Simulation summary

Q: What does LAK on r²SCAN geometries give for ZnTe (F-43m) with Cu on 6.25% of the Zn sites (1.1×10²¹ cm⁻³) (periodic array of neutral dopants, at the undoped r2SCAN+rVV10 lattice, no spin-orbit coupling) (remark: the same calculation in HSE06 missed its lab check)?
A: The computed change in the band gap (undoped host with as many holes in jellium) is 0.005 eV, the rise of the absorption edge (undoped host with as many holes in jellium) is 0.458 eV, the optical effective mass (undoped host with as many holes in jellium) is 0.552 m_e and the unscreened plasma energy (undoped host with as many holes in jellium) is 1.67 eV.

Task: estimate the PBE0-D3(BJ) on r²SCAN+rVV10 geometries result for the reaction Si-O + HBr → Si-Br + H-O of one molecule with one Si-O bond in amorphous SiO2 of ordinary density, built by bond switching (at one 1.63 Å bond picked for a low product, with the attacked Si bonded to 4 O, and the leaving O to 2 Si at an angle of 133° to the bond) (remark: the glass is a bond-switching model).
Answer: computed gap of the cell at Γ (before the molecule comes) 8.31 eV, computed gap of the cell at Γ (with the molecule beside it, before it reacts) 7.08 eV, computed gap of the cell at Γ (at the transition state) 6.25 eV and computed gap of the cell at Γ (in the product) 7.40 eV

Task: estimate the optB88-vdW//rev-vdW-DF2 result for Al(CH2CHCH2)(CH3)2(a) → Al(CH3)2(a) + CH2CHCH2(a) at the Al-terminated NiAl(100) surface (remark: this method puts whole depositions too far uphill).
Answer: reaction energy (each species adsorbed separately) -0.54 eV

Q: What does rev-vdW-DF2 give for the reaction Si2H6* → 2 SiH3* on Co/Si-terminated CoSi(100) precovered with 13.7 Si per nm² (1.17 nm² cell)?
A: The Si-Si distance in the transition state (breaking bond) is 2.63 Å, the magnitude of the transition state's imaginary frequency (rigid slab) is 174 cm-1, the net Bader charge on the adsorbate in the transition state is 0.00 e and the zero-point correction to the forward barrier is -0.04 eV.

Task: estimate the HSE06 result for a pair made of the H interstitial and a substitutional Y impurity at the Hf site in baddeleyite-type HfO2 (net spin 0 μB at charge 0 and 1 μB at charge -1) (remark: one charge is never the lowest (negative U); such energies were too low in their lab check).
Answer: vertical photoionization energy (electron release from charge -1) 1.14 eV

Task: estimate the rev-vdW-DF2//r²SCAN+rVV10 result for the reaction 1/2 Cl2(g) → Cl(surface) on Cl/β-Si3N4(0001) (reconstructed, no other adsorbates, Cl coverage 2.7 nm⁻²) (1.50 nm² cell) (remark: not checked against measurements; a rebuilt layer, which a real surface needn't reach; its edge-sharing tetrahedra may be unusually reactive).
Answer: mean reaction energy (from zero up to this coverage) -2.10 eV

Q: What does r²SCAN ΔSCF on r²SCAN+rVV10 geometries give for a C atom (in C8H20N2Si; bonded to N and 3 C; C-N 1.47 Å, C-C 1.53 Å) of reacted SiH2(NHtBu)2 (split into C8H20N2Si (on O and Ru) and 2 × H (on Ru)) on Ru(0001)-(2×2) with 0.25 ML of O in hcp sites (coverage 0.57 per nm²) (remark: its lab check passed, but had no case like this; other products may be lower)?
A: The core-level C 1s binding energy (from the Fermi level, calibrated to one measured line) is 285.77 eV.

Q: What does HSE06 on r²SCAN+rVV10 geometries give for a HfSSe (S-Hf-Se from the bottom) on HfSe2 bilayer with the HfSe2 layer on AbC and the HfSSe layer on BcA sites (sites lettered from the bottom, anions in capitals, strained to a common lattice) (remark: not checked against measurements)?
A: The valence band maximum relative to the vacuum above (at Γ) is -6.074 eV, the share of the valence band maximum on layer 1 from the bottom is 99 %, the share of the valence band maximum on layer 2 from the bottom is 1 %, the conduction band minimum relative to the vacuum above (at M) is -4.995 eV, the share of the conduction band minimum on layer 1 from the bottom is 68 % and the share of the conduction band minimum on layer 2 from the bottom is 32 %.

Q: What does rev-vdW-DF2 give for Zn_6 cluster on the clean InP(110) surface (lowest form found, unreacted with the surface) (remark: the same calculation in r2SCAN+rVV10 missed its lab check; the flat form isn't level)?
A: The energy per atom relative to the bulk metal is 0.35 eV, the binding energy per atom against free atoms (positive if bound) is 0.75 eV and the energy to split into adsorbed clusters of 3 and 3 atoms is -0.21 eV.

Task: estimate the r²SCAN ΔSCF on HSE06 geometries result for a Si atom (bonded to 4 O at 1.59 to 1.70 Å; 2.7 Å from the defect's centre; 1.6 Å into the amorphous SiO2 from the interface) at an O vacancy with added 2 H (charge +4; 0.3 Å into the amorphous HfO2 from the interface) in a stack of amorphous HfO2 on amorphous SiO2 (remark: atoms' shifts narrowly missed their lab check; one small model of the interface; includes a wider rearrangement of the stack; an unsure alignment; the passivant doesn't stay bonded at the defect; the frozen core made Si's shifts 12% too large in test molecules).
Answer: core-level Si 2p binding-energy shift (relative to the mean line inside the amorphous SiO2 without the defect) 1.94 eV

Q: What does r²SCAN + T-matrix and Boltzmann transport give for a substitutional Ti impurity at the Al site in AlN (charge -1, 2 unpaired electrons, no free-carrier scattering, 1e20 defects/cm³) (remark: this method missed its lab check on dopants that give free carriers; the defect's scattering is probably a little low; leaves out scattering by the defect's spin or reorientation)?
A: The lattice thermal conductivity at 300 K (perpendicular to c) is 160 W/(m K) and the lattice thermal conductivity at 300 K (along c) is 149 W/(m K).

Q: What does DD-RSH-CAM give for Ag on Li's site in ferroelectric LiNbO3 in R3c (remark: this charge state isn't settled)?
A: The distance from the Ag atom to its nearest neighbour, O (charge -1) is 2.21 Å and the displacement of the Ag atom from the lattice site (charge -1) is 0.51 Å.